Calculated properties

| crystal | system | method | remark | arithmetic mean of the Cl-H ICOHP over added Cl atoms bonded to 1 H [eV] | average covalent bond order ICOBI between Cl and H for newly added Cl bonded to 1 H |
|---|---|---|---|---|---|
| α-MoO3(010) following HCl adsorption on the bare surface to θ = 0.8 nm⁻² | 1.29 nm² supercell | r²SCAN+rVV10 | from a provisional projection; the slab may be too thin | -7.90 | 0.90 |